DFT results

| Crystal | Space group | Functional | Random-phase approximation (RPA) formation energy E$_f$ normalized per H atom [eV] |
|---|---|---|---|
| Y2ScH6 | I4/mmm | derived from the RPA on formation and cohesion (on r2SCAN's orbitals) | -1.07 |